| crystal | space group | case | method | remark | result |
|---|---|---|---|---|---|
| α-In2Se3-type AlGaTe3 monolayer ordered Te-Al-Te-Ga-Te upward | - | the polar form is the one with its fourfold metal below, in a form with one fourfold metal, as in the polar form, but sheared, on the polar form's lattice | r2SCAN | not checked against measurements; the gap closes away from the polar form, so it's sensitive to the k-mesh; the polar form is unstable | energy relative to the polar phase -13.36 meV per 5-atom cell |
| a-InGaZnO (In:Ga:Zn = 10:1:1) | - | O atom (bonded to 4 In; 2.28 Å from the defect) at an O vacancy (charge +2; the missing O was bonded to 4 In; nearest metals In at 2.2 Å, In at 2.4 Å, In at 2.7 Å, In at 2.8 Å and In at 3.5 Å) | r2SCAN | not checked against measurements; a learned potential made the glass; without the cell's charged background, about 0.2 eV higher per unit of positive charge; with the core hole its sign may differ | O 1s BE shift (initial state only) vs. mean O BE of the defect-free film -0.03 eV; O 1s binding energy shift in the initial-state approximation, relative to the same atom without the defect 0.52 eV |
| initially bare NiSi(010), in the setting Pnma, whose b is the shortest axis, after adsorbing 14.2 N per nm² | - | 1.13 nm² cell | r2SCAN+rVV10 | a rebuilt layer, which a real surface needn't reach; from a provisional projection; the starting surface has a lower form | initial mean ICOHP of intact Ni–Si backbonds, surface Ni later bonded to 1 added N -1.92 eV; final-state average ICOHP of the unbroken back bonds to Si of surface Ni atoms having 1 added N neighbours -1.84 eV |
| sinoite (disilicon dinitride oxide) | - | vanadium at the silicon position, μ_tot(q = -1) = 2 μB, μ_tot(q = -2) = 3 μB | HISS + one-dimensional multiphonon theory with HSE06 coupling | such values missed their lab check badly, and real capture can be far faster | direct NMP electron capture cross section, 300 K, charge state -1 7.3e-20 cm² |
| bare rutile TiO2(110) | - | ordered monolayer of the carboxylic acid C12H22O2 (R-COOH → RCOO* + H*, R = undec-10-enyl, H* on a surface anion), surface density 3.49 molecules per nm², 2 in each cell | BEEF-vdW on rev-vdW-DF2 geometries | this kind of calculation missed its lab check; sensitive to the slab's thickness; such changes were mostly too negative; protons moved, so the layer isn't quite the equation's product | work function change upon coating (vacuum level shift, no band bending) -1.35 eV |
| amorphous Ga2O3 | - | reaction Ga-O + H2 → Ga-H + H-O of one molecule with one Ga-O bond, lowest found in a search over such bonds | r2SCAN on r2SCAN+rVV10 geometries | barely checked against measurements; a learned potential made the glass; probably about 0.2 eV too low, to judge by coupled cluster on molecules; the search is unsure in glasses with a metal; reducing the cations instead may be far more favourable; includes a lasting rearrangement of the glass | transition-state energy relative to the gas-phase molecule and pristine glass 0.51 eV |
| the gas-phase dissociation YCp2(SH)⁻ → YCp(SH) + Cp⁻ | - | - | ωB97M-V//ωB97X-D3(BJ) | not checked against measurements | E_diss at 0 K 3.28 eV |
| conversion of gaseous W(C6H6)2 + 3 H2 into solid W and gaseous C6H6 + 3 C2H4 | - | - | ωB97M-V with measured sublimation enthalpies | this method missed its lab check | change in enthalpy on reaction, ΔH, at 298 K -2.15 eV |
| alpha-alumina | R-3c, no. 167 | vanadium interstitial migration, path: the lowest for long-range travel along one line, charge +2 | r2SCAN | not checked against measurements | activation energy for migration 3.45 eV; migration volume (positive if pressure raises the barrier) 7.3 Å^3 |
| a regular O atom near the interface of SiO2 on Si0.5Ge0.5(001) strained to Si | - | 0.3 Å into the Si0.5Ge0.5 from interface 1, total charge +1, reaction: H in a bond of the channel → H on the interface's O | r2SCAN + harmonic transition-state theory | one path at one site in one model; more than one step, with one saddle converged; only H's modes are counted; no tunnelling; not checked against measurements | kH/kD for the forward reaction at 125 °C 2.7; kH/kD for the forward reaction at 400 °C 1.9; deuterium kinetic isotope effect (kH/kD) for the backward reaction at 125 °C 5.6; deuterium kinetic isotope effect (kH/kD) for the backward reaction at 400 °C 2.8 |
| hydrogen loss from adsorbed CH3CH2I (CH3CH2I* → CH2CH2I* + H*) on the Rh(111) slab carrying 1.9 preadsorbed C5H4Me groups per nm² | - | slab cell with a surface area of 1.57 nm² | optB88-vdW//rev-vdW-DF2 | the same calculation in rev-vdW-DF2 missed its lab check on clean surfaces' barriers; any barrier to entering the layer is left out; only an estimate, as no saddle converged; a reactant or product has no intact minimum; further bonds break past the saddle | ETS − E(gas-phase reactant) -0.13 eV |
| zincblende gallium phosphide | - | V_Ga-mediated Hf_Ga diffusion, path: the lowest for long-range travel, charge -2 | PBEsol | a rival form or path lies close; not checked against measurements | migration volume (positive if pressure raises the barrier) 5.3 Å^3; rate of change of the diffusion barrier with equibiaxial tensile strain in the (001) plane, lowest value over orientations -82 meV/%; biaxial strain sensitivity of the activation energy for migration, (001) plane, tension positive, signed maximum over orientations 17 meV/%; smallest signed change in migration barrier per unit tensile strain over all orientations, uniaxial stress along [110] -51 meV/%; max. dE_m/dε over orientations (uniaxial stress ∥ [110], tensile ε > 0) 38 meV/% |
| wurtzite aluminum nitride | P63mc, no. 186 | V_N–Hf_Al, μ_tot(q = +3) = 1 μB, μ_tot(q = +2) = 0 μB | DD-r2SCAN + one-dimensional multiphonon theory with HSE06 coupling | the pair isn't bound at some charges; the repulsion is overstated; such values missed their lab check badly, and real capture can be far faster | direct multiphonon-emission cross section for valence-band hole capture at 300 K, q = +2 1e-20 cm² |
| sphalerite zinc selenide | - | F_Se center, 1E20 defects/cm3 of charge +1, F relaxes away from the ideal site, phonon scattering by carriers not included | PBEsol (partly with r2SCAN force constants) + T-matrix and Boltzmann transport | the same calculation in r2SCAN missed its lab check on dopants that give free carriers; the defect's scattering is probably a little low; rough, as a distortion around the defect is nearly unstable | relative reduction in κph (300 K) 54 %; added lattice thermal resistivity Δ(1/κL) at 300 K 65 m K/kW |
| reaction SiH3N(CH3)2* → N(CH3)2* + SiH3* on Ru/Si-terminated CsCl-type RuSi(110) precovered with 16.5 Ru per nm² | - | slab cell with a surface area of 0.97 nm² | RPBE//rev-vdW-DF2 | the program warned about an electronic state; the path may rise further; only an estimate, as no saddle converged; a reactant or product has no intact minimum; further bonds break past the saddle | ETS − E(gas-phase reactant) 0.24 eV |
| titanium impurity diffusion along the Σ7 [-111](321) STGB of FCC aluminum | - | - | r2SCAN | this method missed its lab check; metastable, as the host can rebuild around the defect | energy difference between the substitutional Ti–vacancy pair on Al sites and the most stable state of Ti there 0.30 eV |